DFT results

* PtLi2H4 (P42/mnm, tetragonal): G0W0 with spin-orbit coupling calculated band gap 3.96 eV
* BaCs3F5 (P-6m2, hexagonal): HSE06 calculated band gap 7.31 eV
* MnLi2O2F (C2/m, monoclinic): r2SCAN+U volume per atom 8.9 Å³/atom
* strontium hydride chloride (P4/nmm, tetragonal): r2SCAN+rVV10 total magnetic moment per atom 0.00 Bohr magnetons per atom
* YSb3 (Pm-3m): r²SCAN total magnetic moment per atom 0.00 Bohr magnetons per atom
* AcCa2AsO6 (R3, rhombohedral): GGA-PBEsol ε_inf 4.23, lowest Γ-point optical vibrational wavenumber 106 cm⁻¹, highest phonon frequency at Γ with the non-analytical term correction 710 cm⁻¹, average polar-mode frequency ⟨ω⟩ 171 cm⁻¹
* MoNbB4 (P6/mmm, hexagonal): r²SCAN volume per atom 9.0 Å³/atom
* AgLiO2 (Pnma, orthorhombic): r2SCAN+rVV10 position of the strongest Raman peak 527 cm⁻¹, dS/dΩ of the strongest Raman line with ω > 50 cm⁻¹ 8541.3 10⁻⁹ per cm and steradian, total Raman efficiency S_tot for shifts above 50 cm⁻¹ without LO lines 10560.2 10⁻⁹ per cm and steradian, integrated intensity of the strongest Raman peak relative to the total above 50 cm⁻¹ (LO modes excluded) 81 %, highest Γ-point phonon frequency without LO–TO splitting 616 cm⁻¹
* barium diazide (P21/m, monoclinic): r²SCAN volumetric mass density 3.23 g/cc, energy above the convex hull of competing phases 61 meV/atom, cohesive energy 4.63 eV/atom [expt.: density 3.22 g/cm³]
* Ru2SrGe2 (I4/mmm, tetragonal): GGA-PBEsol logarithmic average phonon frequency ω_log 14.8 meV, λ × mean-squared phonon energy 73 meV²
* SrGeP2O8 (P-3), temperature: 300: Boltzmann equation in PET-MAD (on a structure that the potential relaxed and DFT didn't) average lattice thermal conductivity at room temperature from the Boltzmann transport equation with a machine-learned potential 2.80 W m⁻¹ K⁻¹, lattice thermal conductivity (LTC) along the highest-LTC direction, MLFF-based BTE, 300 K 3.30 W m⁻¹ K⁻¹, MLIP-BTE phonon thermal conductivity at room temperature, minimised over all directions 1.70 W m⁻¹ K⁻¹, highest-to-lowest directional ratio of lattice thermal conductivity κl at room temperature obtained by solving the BTE with a machine learning potential (MLP) 1.86, MLIP-BTE average κ_lat at room temperature with no isotope scattering 2.80 W m⁻¹ K⁻¹, average phonon linewidth-to-frequency ratio at room temperature from the Boltzmann transport equation with a machine-learned interatomic potential 3.4 %
* Te2SO7 (Pmn21): at 0 K, r2SCAN+rVV10 largest component of the clamped Pockels tensor 9.31 pm/V, largest n³r at constant strain 70.9 pm/V, maximum clamped electro-optic figure of merit n³r/ε (ε along the field) 4.54 pm/V